Calculations on Pd substituting for Ni (site 1 of 2) in HfTaNi6 (space group P-6m2) (1 in 18) with r2SCAN yield a substitution energy E_sub of -0.05 eV.
With rMS-RPBEl, we obtain for O_N (next to 3 Mo and 3 W) in TaW2MoN4 (space group P-6m2) (substituted fraction x = 1/16) (remark: doubtful: it includes the strain energy of another functional's geometry) a substitution energy E_sub of -0.43 eV.
Calculations on Nb_Hf (4-fold site) in HfZrS3Te (space group P2/m) (substituted fraction x = 1/4) with PET-OMat-S+D3(BJ) (machine-learned potential) yield a substitution energy E_sub of 1.78 eV.
Calculations on Ir_In in CuAu-type CuInS2 (substituted fraction x = 1/8) with N12 (remark: doubtful: it includes the strain energy of another functional's geometry) yield a substitution energy E_sub of 2.83 eV.
With SevenNet-l3i5 (machine-learned potential), we obtain for Te_Ta in LaTaO4 (space group Cmc2_1) (substituted fraction x = 1/4) a substitution energy E_sub of 7.33 eV.
With HSE06+D3(BJ), we obtain for Cl_S in Hf3SSe3Te2 (space group P3m1) (substituted fraction x = 1/4) a substitution energy E_sub of 0.56 eV.
Calculations on Ta substituting for Hf (site 2 of 2) in Hf2ZrTi3N6 (space group P3m1) (1 in 8) with r2SCAN (remark: doubtful) yield a substitution energy E_sub of 1.01 eV.
With SevenNet-0+D3(BJ) (machine-learned potential), we obtain for a vanadium-on-titanium substitution in 1T-TiS2 (space group P-3m1) (substituted fraction x = 1/9) a substitution energy E_sub of 1.42 eV.
With PBEsol+D3(BJ), we obtain for Se_Zn (site 2 of 5) in ZnS (space group Cm) (substituted fraction x = 1/15) (remark: doubtful: it includes the strain energy of another functional's geometry) a substitution energy E_sub of 3.45 eV.
Calculations on Se_N in Ta3Zn2N (space group P4_132) (substituted fraction x = 1/4) with PBEsol yield a substitution energy E_sub of 4.57 eV.
With MACE-MPA-0 (machine-learned potential), we obtain for Mn_V in Zr2VCN2 (space group P3m1) (substituted fraction x = 1/4) a substitution energy E_sub of 1.16 eV.
Calculations on Bi_Ge in Zr4AuGe (space group P4/mcc) (substituted fraction x = 1/4) with PET-MAD-S 1.6 (machine-learned potential) yield a substitution energy E_sub of 1.44 eV.
Calculations on Cd_Hg in Cu2HgSnSTe3 (space group Cm) (substituted fraction x = 1/4) with SG4 (remark: doubtful: it includes the strain energy of another functional's geometry) yield a substitution energy E_sub of -0.47 eV.
With HSE06, we obtain for Se_S in Zr3N2S (space group P6_3/mmc) (substituted fraction x = 1/6) a substitution energy E_sub of 0.90 eV.
Calculations on S substituting for Te (site 1 of 4) in Cd7Se3Te4 (space group R3m) (1 in 12) with r2SCAN+D4 yield a substitution energy E_sub of -0.61 eV.
Calculations on C_S (site 3 of 3) in hexagonal Ga2S3 (substituted fraction x = 1/18) with r2SCAN yield a substitution energy E_sub of 4.87 eV.